Computed values

anti-CdCl2-type Cs2O (R-3m); DFT-PBE; calculated band gap: 0.97 eV; vs experimental value: band gap 2.0 eV
Hf₃Nb₄C₃N₄ (No. 8), -1% uniaxial strain along [010]; DFT (r2SCAN); density of electronic states g(E) within roughly 0.4 eV on either side of the Fermi level: 0.312 states/eV per atom; strain energy: 1.734 meV/atom; uniaxial stress σ (positive in tension): -4.634 GPa
MgZnO₂ (No. 166), +2% uniaxial strain along [0001], other dimensions held; DFT-PBEsol; strain energy: 3.529 meV/atom; uniaxial stress σ (positive in tension): 6.277 GPa
Bi₂FeAlO₆ (No. 148), -2% biaxial strain in the (0001) plane; DFT-PBE (remark: doubtful); CBM effective mass: 2.89 m₀